According to r²SCAN, Ti4TaMo in C2/m has a product of resistivity and electron mean free path along the least favourable axis of 15.2 ×10⁻¹⁶ Ω m².
At the r²SCAN+rVV10 level, YSc3Te2 in C2/m shows a product of resistivity and electron mean free path along the least favourable axis of 74.5 ×10⁻¹⁶ Ω m² and a current spin polarisation P of -10 %.
At the r²SCAN level, LuFe4Ge2 in Pnnm, No. 58 shows a product of resistivity and electron mean free path along the least favourable axis of 22.3 ×10⁻¹⁶ Ω m² and a current spin polarisation P of 47 %.
According to r²SCAN, Ba2Mg12Al5 in R-3m has a product of resistivity and electron mean free path along the least favourable axis of 27.7 ×10⁻¹⁶ Ω m².
At the r²SCAN level, BaSr2Pd in Pnna, No. 52 shows a product of resistivity and electron mean free path along the least favourable axis of 106 ×10⁻¹⁶ Ω m².
At the r²SCAN level, Ti4Fe2In5 in P2/m, No. 10 shows a product of resistivity and electron mean free path along the least favourable axis of 66.2 ×10⁻¹⁶ Ω m².
At the r²SCAN level, CaCoGe2 in Cmcm, No. 63 shows a product of resistivity and electron mean free path along the least favourable axis of 19.7 ×10⁻¹⁶ Ω m².
At the r²SCAN level, Y2FeSi4 in Amm2, No. 38 shows a product of resistivity and electron mean free path along the least favourable axis of 50.2 ×10⁻¹⁶ Ω m².
At the r²SCAN level, Mg2Ag7Sn2Bi in Cmmm, No. 65 shows a product of resistivity and electron mean free path along the least favourable axis of 21.1 ×10⁻¹⁶ Ω m².
At the r²SCAN level, Co2Sn3 in R-3c, No. 167 shows a product of resistivity and electron mean free path along the least favourable axis of 32.7 ×10⁻¹⁶ Ω m² and a current spin polarisation P of 84 %.
At the r²SCAN level, Mn4FeC2 in C2, No. 5 shows a product of resistivity and electron mean free path along the least favourable axis of 33.4 ×10⁻¹⁶ Ω m² and a current spin polarisation P of -1 %.
According to r²SCAN, RhTi3S6 in R-3 has a product of resistivity and electron mean free path along the least favourable axis of 24.9 ×10⁻¹⁶ Ω m².
According to r²SCAN, Ag3TeSe in R32, No. 155 has a product of resistivity and electron mean free path along the least favourable axis of 313 ×10⁻¹⁶ Ω m².
At the r²SCAN level, IrAu4Zn5 in P4/mmm, No. 123 shows a product of resistivity and electron mean free path along the least favourable axis of 13.5 ×10⁻¹⁶ Ω m².
According to r²SCAN, Ni2Pt2Zn3 in C2/m, No. 12 has a product of resistivity and electron mean free path along the least favourable axis of 12.1 ×10⁻¹⁶ Ω m².
At the r²SCAN level, Mn3Co2RhAs3 in Amm2, No. 38 shows a product of resistivity and electron mean free path along the least favourable axis of 37.3 ×10⁻¹⁶ Ω m² and a current spin polarisation P of 23 %.
According to r²SCAN, Sr2AgAl7 in P-4m2, No. 115 has a product of resistivity and electron mean free path along the least favourable axis of 87.4 ×10⁻¹⁶ Ω m².
At the r²SCAN+rVV10 level, CuSnOS in P4/nmm shows a product of resistivity and electron mean free path along the least favourable axis of 306 ×10⁻¹⁶ Ω m².
According to r²SCAN, Sc2HfTiP4 in P2/m has a product of resistivity and electron mean free path along the least favourable axis of 15.0 ×10⁻¹⁶ Ω m².
At the r²SCAN level, RuRhAl2 in P4/mmm shows a product of resistivity and electron mean free path along the least favourable axis of 12.2 ×10⁻¹⁶ Ω m².
According to r²SCAN, DyCuAs2 in P4/nmm has a product of resistivity and electron mean free path along the least favourable axis of 289 ×10⁻¹⁶ Ω m².
According to r²SCAN, Ni2PtCu in I-4m2 has a product of resistivity and electron mean free path along the least favourable axis of 10.9 ×10⁻¹⁶ Ω m² and a current spin polarisation P of 52 %.
According to r²SCAN+U, NiPtIrO6 in P-31c, No. 163 has a product of resistivity and electron mean free path along the least favourable axis of 171 ×10⁻¹⁶ Ω m² and a current spin polarisation P of -100 %.
At the r²SCAN level, Ni3IrGa2 in P2/m, No. 10 shows a product of resistivity and electron mean free path along the least favourable axis of 13.9 ×10⁻¹⁶ Ω m² and a current spin polarisation P of 6 %.